{"formula": "Bi1 Ca1 F1 S2(100) slab", "sg": "P4/nmm, No. 129", "case": "Bi1 Ca1 F1 S2-terminated, with Bi1 Ca1 F1 S2 beneath, from the bulk band edges", "xc": "HSE06", "electron affinity (EA) [eV]": 3.88}
{"formula": "Pd1 Se2", "sg": "P2₁/c, No. 14", "case": "V_Pd, in the growth that favours it most", "xc": "r2SCAN+rVV10 with HSE06 band edges", "remark": "further charges may be stable", "midgap formation energy [eV]": 1.31}
{"formula": "zinc-blende ZnSe", "sg": "F-43m", "case": "In on Zn's site next to a vacancy of Se", "xc": "HSE06", "remark": "shallow levels aren't counted", "most positive stable charge state [e]": 3, "most negative thermodynamically stable charge state [e]": -1}
{"formula": "F6 Mg1 Nb1(021) slab", "sg": "C2/m, No. 12", "case": "terminated by half a layer of F, with half a layer of Mg, F, half a layer of F and Nb beneath", "xc": "r²SCAN", "magnetization integrated within the sphere around each topmost Nb atom [Bohr magnetons]": 0.42}
{"formula": "Ga1 Sb1", "case": "hafnium hopping between interstitial positions, q = +1, unpaired electrons: 3", "xc": "r²SCAN", "remark": "If the spin changes on the way, to 1 unpaired electrons, the barrier in r2SCAN could be as low as 1.19 eV", "three-dimensional migration energy [eV]": 1.57}
{"formula": "o-HfO₂", "sg": "Pca2₁, No. 29", "case": "Al_Hf–Hᵢ center", "xc": "HSE06", "metastable acceptor ionization energy (0/1-) [eV]": 5.70, "metastable trap depth Ec − Et (0/1-) [eV]": 0.38, "metastable trap level Et − Ev (1-/2-) [eV]": 3.27, "metastable trap depth Ec − Et (1-/2-) [eV]": 2.82}
{"formula": "Cu2HfTe2S", "sg": "C2/m", "case": "S vacancy, in the growth that favours it most", "xc": "r2SCAN with HSE06 band edges", "formation energy at the VBM for charge state +2 [eV]": 2.31, "formation energy at the VBM for charge state +1 [eV]": 2.49, "formation energy at the VBM for charge state 0 [eV]": 2.29, "formation energy at the VBM for charge state -1 [eV]": 3.06}
{"formula": "O4 Sr2 V1(100) slab", "sg": "Pna2₁, No. 33", "case": "O-terminated, with Sr, SrO, SrO, VO, O, O, VO, SrO, SrO, Sr, O and SrO₂ beneath, from the bulk band edges", "xc": "r2SCAN+U", "remark": "The ionisation energy lies outside the usual range, so it may be wrong", "IP [eV]": 1.74}